First-principles data

Sc4Ru2RhGa in R-3m; r2SCAN meta-GGA; plasma frequency 4.13 eV; rms Fermi velocity 4.17 ×10⁵ m/s; resistivity times mean free path 13.0 ×10⁻¹⁶ Ω m²; lowest plasma frequency 4.13 eV; highest plasma frequency 4.14 eV; resistivity times mean free path along best axis 12.7 ×10⁻¹⁶ Ω m²
TaSbF10 in P-1, 121Sb Mössbauer spectrum; r2SCAN+rVV10; isomer shift against InSb (Sb) 9.78 mm/s; quadrupole coupling (Sb) 4.64 mm/s; field gradient Vzz (Sb) -10.6 ×10²¹ V/m²; field gradient's asymmetry (Sb) 0.75
C20H14MnO10 in P-1; r2SCAN+rVV10; net moment 0.11 μB/atom
KBa2Nb3O10 in P4/mmm; r2SCAN meta-GGA; electron mass (in the ab plane) 0.30 m_e
Pt2AuIn2 in P4/mbm; r2SCAN meta-GGA; unscreened plasma energy of free electrons 6.17 eV; least unscreened plasma energy over polarisations 5.88 eV; lowest plasmon 10.80 eV; plasmonic quality −ε1/ε2 at 633 nm 0.47; sunlight absorbed by an opaque piece 32 %; daylight through a 10 nm film 28 %
TlCo(SO4)2 in C2/m; r2SCAN+U; mean Bader charge (Tl) 0.90 e; mean Bader charge (Co) 1.88 e; mean Bader charge (S) 4.09 e; mean Bader charge (O) -1.37 e
InAlSb2 in I-42d; r2SCAN+rVV10; quadrupole coupling size (Al) 0.670 MHz; highest NQR line (Al) 0.201 MHz; field gradient Vzz (Sb) -5.34 ×10²¹ V/m²; field gradient's asymmetry (Sb) 0.80; quadrupole coupling size (Sb) 70.1 MHz; highest NQR line (Sb) 19.2 MHz
HfPd6Sn in P4/mmm; r2SCAN meta-GGA; elastic constant (C11) 258 GPa; elastic constant (C12) 139 GPa; elastic constant (C13) 139 GPa; elastic constant (C33) 249 GPa; elastic constant (C44) 90.7 GPa; elastic constant (C66) 91.8 GPa
BaSr5Zn6 in Cmmm; r2SCAN meta-GGA; electrons per atom (filled shells, Ba 5p) 6.0; band centre from the Fermi level (filled shells, Ba 5p) -13.86 eV; electrons per atom (filled shells, Zn 3d) 10; band centre from the Fermi level (filled shells, Zn 3d) -7.19 eV
Ag3ZnF6 in P21/c; r2SCAN meta-GGA; largest spin moment within a sphere 0.51 μB; best other order less best altermagnet -5.0 meV per magnetic atom
SrNb2O4 in Pbcm; r2SCAN meta-GGA; bulk modulus 160 GPa
SrNi2Si3 in Cmcm; r2SCAN meta-GGA; field gradient Vzz (Sr) -5.43 ×10²¹ V/m²; field gradient's asymmetry (Sr) 0.26; quadrupole coupling size (Sr) 40.1 MHz; highest NQR line (Sr) 6.64 MHz; field gradient Vzz (Ni) -2.56 ×10²¹ V/m²; field gradient's asymmetry (Ni) 0.29